First-principles data

The recoil ejection of F from the surface of initially bare Si(100), with buckled dimers (p(2×2)), then modified (added F: 10.2 per nm²) (kick along the outward normal to the F atom, which has 1 F-Si bond to the surface and is outermost, 1.18 nm² cell at 0 K, one trajectory after a recoil of 6.874 eV) was studied in r2SCAN molecular dynamics, where its largest force drawing F back toward the surface equals 4.29 eV/Å, its vertical distance risen by F at the point of strongest force equals 0.45 angstrom, its θ_exit (from the surface normal, as the F comes clear) equals 12 degrees, its kinetic energy of the outgoing fluorine atom transverse to the surface normal as it comes free equals 0.03 eV, its slab kinetic energy at the moment of F escape equals 0.34 eV and its greatest atomic displacement in the substrate at the instant the recoiling F escapes equals 0.48 angstrom.